DFT results

Q: What does r²SCAN give for AgNi(SeO3)2 (space group P21/c)?
A: The volume is 12 Å³ per atom.